Calculations on Ni4Ag in I4/m with DFT-PBEsol yield a magnetic moment per atom of 0.43 μB/atom.